Calculated properties

According to DFT (r2SCAN), zinc-blende SiGe (F-43m) (+2% strain along the [001] axis, no transverse cell relaxation) has a computed E<sub>g</sub> (direct) of 1.866 eV.